With RPBE on rescaled rev-vdW-DF2 geometries, we obtain for Rh in place of one Si atom in the top plane of the Si-terminated hexagonal MoSi2(10-11) surface (remark: the same calculation in rev-vdW-DF2 missed its lab check on pure metals) an E_sub (Rh replacing Si, solid Rh and Si as references) of 0.61 eV and an E_segr from a like site at 4.5 Å depth to this site (negative if exothermic) of -0.78 eV. Calculations on Rh in place of one Si atom 0.6 Å below the Co/Si-terminated CoSi(100) surface with RPBE on rescaled rev-vdW-DF2 geometries (remark: the same calculation in rev-vdW-DF2 missed its lab check on pure metals; the clean slab may be magnetic) yield an E_sub (Rh replacing Si, solid Rh and Si as references) of 1.56 eV. Calculations on Ir in place of one Al atom 5.8 Å below the Al-terminated RuAl(100) surface with rev-vdW-DF2 (remark: this method missed its lab check on pure metals) yield an E_sub (Ir replacing Al, solid Ir and Al as references) of 2.18 eV. Calculations on Pd at an Zr site in a-Ru50Zr50 (mean over sites) with RPBE on r2SCAN geometries (remark: not checked against measurements; a learned potential made the glass; only 1 site gave a value) yield a substitution energy relative to bulk Pd and bulk Zr of 0.96 eV. Calculations on a single Ir-for-Al substitution in the surface plane of RhAl(110) with mixed Al/Rh termination with rev-vdW-DF2 (remark: this method missed its lab check on pure metals) yield an E_sub (Ir replacing Al, solid Ir and Al as references) of 3.03 eV and an E_segr from a like site at 4.3 Å depth to this site (negative if exothermic) of -0.63 eV. With RPBE on rescaled rev-vdW-DF2 geometries, we obtain for Ni(111) (FM state) with H on one Ni site 4.0 Å deep (H sits at the side of the vacancy, whose formation is included) (remark: the same calculation in rev-vdW-DF2 missed its lab check on pure metals) a substitutional energy of H in place of Ni (H from ½ H2 gas, Ni to FM bulk Ni) of 1.41 eV. Calculations on La at an Ta site in a-Ta75Si25 (mean over sites) with r2SCAN meta-GGA (remark: not checked against measurements; a learned potential made the glass) yield a substitution energy relative to bulk La and bulk Ta of 3.15 eV. With r2SCAN+rVV10 on rescaled rev-vdW-DF2 geometries, we obtain for Mo(111) with one Mo atom 2.5 Å below the surface replaced by Hf (remark: the same calculation in rev-vdW-DF2 missed its lab check on pure metals) an E_sub (Hf replacing Mo, solid Hf and Mo as references) of -0.03 eV and an E_segr from a like site at 5.2 Å depth to this site (negative if exothermic) of 0.09 eV. With rev-vdW-DF2, we obtain for substitutional Mg at the Ti site 0.2 Å below the Si/Ti-terminated Ti5Si3(0001) surface (remark: this method missed its lab check on pure metals) an E_sub (Mg replacing Ti, solid Mg and Ti as references) of 0.22 eV and an E_segr from a like site at 5.1 Å depth to this site (negative if exothermic) of -1.13 eV. Calculations on Au on W's site in amorphous W39Si23N38 (mean over sites) with PBEsol on r2SCAN geometries (remark: not checked against measurements; a learned potential made the glass) yield a substitution energy relative to bulk Au and bulk W of 1.06 eV. With r2SCAN+rVV10 on rescaled rev-vdW-DF2 geometries, we obtain for Rh substituting for one Si atom at a depth of 4.2 Å in Si-terminated RhSi(011) (MnP structure) (axes b < a < c) (remark: the same calculation in rev-vdW-DF2 missed its lab check on pure metals) an E_sub (Rh replacing Si, solid Rh and Si as references) of 3.55 eV. Calculations on substitutional Hf at the Si site 3.3 Å below the Ni/Si-terminated NiSi(010) surface (axes b < a < c) with rev-vdW-DF2 (remark: this method missed its lab check on pure metals) yield an E_sub (Hf replacing Si, solid Hf and Si as references) of 0.41 eV and an E_segr from a like site at 5.0 Å depth to this site (negative if exothermic) of -0.38 eV. Calculations on Rh(111) with one Rh atom 4.3 Å below the surface replaced by Pd with r2SCAN+rVV10 on rescaled rev-vdW-DF2 geometries (remark: the same calculation in rev-vdW-DF2 missed its lab check on pure metals; the slab may have a lower magnetic state) yield an E_sub (Pd replacing Rh, solid Pd and Rh as references) of 0.32 eV. With r2SCAN meta-GGA, we obtain for W-site V in amorphous W4N (mean over sites) (remark: not checked against measurements; a learned potential made the glass) a substitution energy relative to bulk V and bulk W of -0.66 eV. With r2SCAN+rVV10 on rescaled rev-vdW-DF2 geometries, we obtain for substitutional Ir at the Nb site 0.7 Å below the Si-terminated NbSi2(10-12) surface (remark: the same calculation in rev-vdW-DF2 missed its lab check on pure metals) an E_sub (Ir replacing Nb, solid Ir and Nb as references) of -0.25 eV and an E_segr from a like site at 4.1 Å depth to this site (negative if exothermic) of -1.33 eV. Calculations on Ru(10-11) with one top-layer Ru atom replaced by Ni with rev-vdW-DF2 (remark: this method missed its lab check on pure metals) yield a substitutional formation energy referenced to ferromagnetic solid Ni and to solid Ru of -0.27 eV and an E_segr from a like site at 4.4 Å depth to this site (negative if exothermic) of -0.64 eV.